Calculations on the Sn-O hydrolysis step in acidic wet etching of SnO$_2$ (modeled by the Sn(OH)$_2$F-OSn(OH)$_3$ cluster) with aqueous H$_3$O⁺ (extra explicit H2O: 3, etchant: 1 mol/L, reaction type: hydrolysis) with ωB97M-V/SMD//B3LYP-D4 (remark: this method missed its lab check; the metal has fewer neighbors than in many solids, so may react far more easily than its film; the metal may hold too few waters; ωB97M-V's barriers on metals are below measured ones; forms with a further bridge, which can be much lower, were left out) yield a Gibbs free energy barrier at 25 °C (largest rise from the reactants or any preceding minimum) of 45.5 kJ mol⁻¹ and a common logarithm of the transition-state theory (TST) rate per bond per second in 1 molar etchant at 25 °C of 4.8. With a collision-limit estimate on ωB97M(2)//PBE0-D3(BJ), we obtain for the gas-phase reaction PbF → Pb + F (remark: not checked against measurements; spin-orbit coupling is treated only roughly) a common logarithm of an upper bound on the high-pressure-limit rate constant in s⁻¹ at 200 °C of -28.6, a common logarithm of an upper bound on the high-pressure-limit rate constant in s⁻¹ at 300 °C of -21.1 and a common logarithm of an upper bound on the high-pressure-limit rate constant in s⁻¹ at 400 °C of -15.8. Calculations on an O atom (bonded to 2 In and 1 Ga at 1.92 to 2.18 Å) in amorphous multicomponent oxide with In, Ga and Zn cations in a mole ratio of 2:2:1 (no defects, quench #3) with DFT-r2SCAN (remark: such values missed their lab check; a learned potential made the glass) yield a ¹⁷O C_Q of 4.48 MHz and a quadrupolar asymmetry of 0.42. With RPBE//rev-vdW-DF2, we obtain for the reaction CNH* → CN* + H* on Si-terminated NiSi2(111) (remark: not checked against measurements) a reaction energy E$_{rxn}$, non-interacting separate adsorbates of -0.61 eV. With LDA on r2SCAN+rVV10 geometries, we obtain for substitutional Al_Zr defect at the (010) 180° domain wall of Pca2_1 ZrO$_2$ (defect of charge -1 at (0, 0, 0) in paraelectric parent coordinates, one per 54 Å² of wall, tetragonal pattern unreversed, polar layers unshifted) (remark: not checked against measurements; the wall slides freely from some places; uncorrected for its images' field, which can attract the wall) an energy of attraction between the defect and the domain wall (negative if they repel) of 0.397 eV. With DFT-r2SCAN, we obtain for a freestanding 1.09-nm-thick (110)-oriented thin film of Ir [No. 225] (8 monolayers) (remark: a lower magnetic state may have been missed; magnetic here, unlike the bulk, perhaps spuriously; functionals differ widely on its moments) a g(E$_F$), electronic density of states per atom at the Fermi level of 1.03 states/(eV atom). Calculations on vapor-phase SiH$_2$ insertion into a bond of GeCl$_4$ producing GeCl$_3$SiH$_2$Cl with r2SCAN-D4//ωB97X-D3(BJ) yield a reaction enthalpy ΔH$_r$ (298 K) of -296.7 kJ mol⁻¹. With r2SCAN+rVV10, we obtain for Ta_6/1T-HfS$_2$ (monolayer) (lowest-energy isomer identified, without surface reaction) (remark: this method missed its lab check; a much lower form may have been missed; rests on an intact structure that is metastable against reacting with the surface) an E$_{frag}$ (3 + 3 atoms, fragments adsorbed) of 4.33 eV. With RPBE//r2SCAN+rVV10, we obtain for the reaction SnCl2(g) → SnCl2* (addition to dangling bonds; the Sn atom bridges the two sites) at the two atoms of one dimer (bare Si and bare Si) on otherwise passivated Si(001)-(2×1):H surface (cell area 2.36 nm²) (remark: not checked against measurements; one of the step's bonds has already formed) a reactant adsorption energy (negative if bound) of -0.31 eV. Calculations on Mo$_3$Si [No. 223] with RPBE on rescaled r2SCAN geometries yield a formation energy from the elements of -0.31 eV per atom. When it is measured, the formation enthalpy is -27.82 kcal/mol (298 K). With PBEsol on r2SCAN+rVV10 geometries, we obtain for a vacancy of Pb paired with a vacancy of O at the head-to-tail 90° domain wall on (101) in tetragonal PbTiO3 (charge 0, defect at (0, 0, 0) and (-0.5, 0, -0.5) of the non-polar parent's cell, one defect per 89 Å² of wall) (remark: not checked against measurements; a lower bound) a ΔE$_{barrier}$ for the DW to pass the defect, overall, easier direction of 0.272 eV, a largest overall uphill energy for the domain wall to get past the defect, harder of the two directions of 0.276 eV and an E$_b$ of the pristine domain wall (same wall area) of 0.047 eV. Calculations on a W-for-In substitution in ZnInGaO$_4$ [No. 160] (ordered model, q = +3, n$_{def}$ = 1×10²⁰ cm⁻³, without phonon-carrier scattering) with r2SCAN + T-matrix and Boltzmann transport (remark: this method missed its lab check on dopants that give free carriers; the defect's scattering is probably a little low; the change in the bonds probably reaches beyond the atoms calculated; the real, disordered material conducts heat much less well) yield an average phonon-defect scattering rate at 0.5 THz due to force-constant changes only of 0.13 ns⁻¹, an average phonon-defect scattering rate at 1 THz due to force-constant changes only of 1.8 ns⁻¹, an average phonon-defect scattering rate at 1.5 THz due to force-constant changes only of 22 ns⁻¹, an average phonon-defect scattering rate at 2 THz due to force-constant changes only of 150 ns⁻¹, an average phonon-defect scattering rate at 3 THz due to force-constant changes only of 98 ns⁻¹ and an average phonon-defect scattering rate at 4 THz due to force-constant changes only of 130 ns⁻¹. Calculations on *Co(CH$_2$CHCH$_2$)(CO)$_3$ → *Co(CO)$_3$ + *CH$_2$CHCH$_2$ on the Si-terminated (111) facet of CoSi$_2$ with rev-vdW-DF2 (remark: this method missed its lab check; an adsorbed state has a lower form, perhaps behind a barrier; DFT didn't follow the whole path) yield an activation energy from the adsorbed reactant of 0.87 eV. With r2SCAN+rVV10, we obtain for the etch step (*Ge)(*GeH)(*Si)SiH + H2O(g) → (*GeH)(*Si)SiH(OH) + *GeH (H2O breaking the Si-Ge back bond) on (100)-oriented Si$_{0.5}$Ge$_{0.5}$ with a 2×1 surface whose dimer atoms each carry one H (Si site, nearest neighbors before the step: H 1.49 Å, Si 2.36 Å, Ge 2.40 Å, Ge 2.45 Å, bond broken: 2.40 Å, cell area: 1.22 nm²) (remark: not checked against measurements; one random arrangement of the alloy) a reactant adsorption energy (negative if bound) of -0.26 eV, a relative energy of the product (separated reactants = 0) of 0.06 eV and a ΔE$_r$ for the best of the sites examined (separated reactants to product) of 0.00 eV. Calculations on Co(PF$_3$)$_4$* dissociation into Co(PF$_3$)$_3$* and PF$_3$* on the Co/Si-terminated CoSi(100) surface with harmonic transition-state theory on RPBE//rev-vdW-DF2 (remark: the path may rise further; only an estimate, as no saddle converged) yield a 200 °C forward rate constant, log10(k/s⁻¹) of 4.3, a 300 °C forward rate constant, log10(k/s⁻¹) of 5.5, a 400 °C forward rate constant, log10(k/s⁻¹) of 6.3 and a common logarithm of the rate constant of the back reaction in s⁻¹ per site, at 300 °C and unit coverages of -11.1. With DFT (LDA), we obtain for HfO$_2$ (Pca2₁) doped with Sn at 18.8% of the cation sublattice (zero external stress, random alloy modelled by one Hf$_{26}$Sn$_6$O$_{64}$ SQS) (remark: not checked against measurements) a unit-cell parameter a of 5.197 Å, a unit-cell dimension along the b axis of 4.975 Å and a lattice constant c of 5.009 Å. With RPBE//rev-vdW-DF2, we obtain for corundum (Al$_2$O$_3$) (remark: not checked against measurements) a ΔG$_f$(200 °C) from Al(s) and O$_2$(g, 1 bar), harmonic approximation of -2.439 eV per atom, a ΔG$_f$(300 °C) from Al(s) and O$_2$(g, 1 bar), harmonic approximation of -2.375 eV per atom and a ΔG$_f$(400 °C) from Al(s) and O$_2$(g, 1 bar), harmonic approximation of -2.311 eV per atom. Calculations on an N atom (in a molecule with no bond to the surface; bonded to 2 C and Si; accepting an H bond from O) of intact adsorbed SiH2(NEt2)2 on a-SiO$_2$ functionalized with OH at 4.1 groups/nm² (at a coverage of 0.69/nm²) with PBEsol ΔSCF on r2SCAN+rVV10 geometries (remark: its lab check passed, but had no case like this; one small patch, and a learned potential made the glass; the surface is metastable, as it has a lower form) yield a N 1s core ionization energy (relative to the vacuum level of the surface with no adsorbate, calibrated using one experimental peak) of 404.03 eV. Calculations on an I atom (bonded to Hf) of intact adsorbed HfI4 on (2×2)-O_hcp/Ru(0001) at θ_O = 0.25 (at a coverage of 0.99/nm²) with PBEsol ΔSCF on r2SCAN+rVV10 geometries (remark: its lab check passed, but had no case like this; partly dissociated, with a bond stretched by over 18%; a bond of the surface opens) yield an I 3d5/2 core-level binding energy (CLBE, Fermi-level reference, aligned to one measured peak) of 619.23 eV. Calculations on perovskite SrTiO$_3$:Ba (4 Ba_Sr per 8 f.u.) (one quasi-random cell, (001) film at +2% biaxial strain, space group Ama2, pseudocubic axes a ≤ b, single domain at 0 K and fixed strain) with DFT-PBEsol (remark: the same calculation in r2SCAN+rVV10 missed its lab check; for one orientation of the dopants; the cell is polar, so this may be a frozen ferroelectric's response; omits the quantum motion that keeps real SrTiO3 non-polar) yield a smallest principal component of the static permittivity tensor of 30.4, an intermediate principal static dielectric constant of 57.9 and a maximum principal static relative permittivity of 112. Calculations on the reaction of [Zn(H$_2$O)$_6$]²⁺ with C$_3$H$_3$NS in water to give [Zn(C$_3$H$_3$NS)(H$_2$O)$_5$]²⁺ and H$_2$O (ligand, in any protonation state: thiazole) with PBE0-D3(BJ)/SMD//B3LYP-D4 with 12 explicit outer waters (remark: the same calculation in ωB97M-V/SMD missed its lab check; the method's mean absolute error on like measurements is 2.2 log units) yield a log10 of the association constant at 25 °C of 3.8. Calculations on an interstitial N atom in ordered Hf$_{0.5}$Zr$_{0.5}$O$_2$ [No. 7] (polar orthorhombic phase, Hf and Zr in alternate (001) planes, charge 0, at a 3-fold site of O, C1 symmetry, atom: the defect's N, with 1 O, 1 Hf and 2 Zr as neighbours) with DFT-r2SCAN yield an Einstein frequency along the stiffest axis (all other atoms fixed) of 921 1/cm, a single-atom vibrational frequency along the axis of intermediate stiffness with all other atoms frozen of 614 1/cm and a lowest vibrational wavenumber from the single-atom partial Hessian (all other atoms frozen) of 340 1/cm. Calculations on CH$_3$CNHCH* → CH$_3$CNHC* + H* on Rh(111) with harmonic transition-state theory on optB88-vdW//rev-vdW-DF2 (remark: the same calculation in rev-vdW-DF2 missed its lab check on barriers) yield a 200 °C forward rate constant, log10(k/s⁻¹) of 6.2, a 300 °C forward rate constant, log10(k/s⁻¹) of 7.5, a 400 °C forward rate constant, log10(k/s⁻¹) of 8.4 and a common logarithm of the rate constant of the back reaction in s⁻¹ per site, at 300 °C and unit coverages of 8.2. With harmonic transition-state theory on r2SCAN+rVV10//rev-vdW-DF2, we obtain for H atom transfer from adsorbed (CH$_3$)$_3$CN to the Si-terminated TaSi$_2$(10$\bar{1}$2) surface, leaving CH$_3$C(CH$_2$)(CH$_3$)N* (remark: the same calculation in rev-vdW-DF2 missed its lab check on barriers; the surface itself rearranges) a 200 °C forward rate constant, log10(k/s⁻¹) of -3.2, a 300 °C forward rate constant, log10(k/s⁻¹) of -0.4, a 400 °C forward rate constant, log10(k/s⁻¹) of 1.5 and a common logarithm of the rate constant of the back reaction in s⁻¹ per site, at 300 °C and unit coverages of -4.8.